First-principles data

Within revPBE, a two-dimensional (2D) nanosheet of ordered TiS₀.₅TeSe₀.₅ is found to have a work function of 4.9 eV. Within PET-OMat-S (machine-learned potential), Pt₃Al in No. 221 (-1.5% uniaxial deformation along [110]) is found to have an energy relative to the unstrained cell of 2.621 meV/atom and a uniaxial stress, positive in tension of -3.852 GPa. ordered Sn₀.₇₅Si₀.₂₅O₂ in No. 10 was studied in SevenNet-l3i5 (machine-learned potential), where its volume equals 11 Å³/atom. HgPb2 in I4/mcm was studied in PBEsol, where its density of states within about 0.2 eV of the Fermi level equals 0.477 states/eV per atom. RhCuAl₆ in No. 187 (P = 2.5 GPa) was studied in PET-OMAD-S (machine-learned potential), where its volume equals 15 Å³/atom. A sheet of WMoS2Se2 was studied in r²SCAN+D3(BJ)-ATM+SOC (remark: doubtful), where its electron affinity equals 3.8 eV. TaWSe4 in P-3m1 (-1.6% uniaxial strain along [1-100]) was studied in PBE+D3(BJ), where its density of states within about 0.4 eV of the Fermi level equals 0.356 states/eV per atom, its energy relative to the unstrained cell equals 2.809 meV/atom and its uniaxial stress, positive in tension equals -2.650 GPa. HfNiSi in No. 216 (+2.25% uniaxial deformation along [001]) was studied in optB86b-vdW, where its volume equals 16 Å³/atom.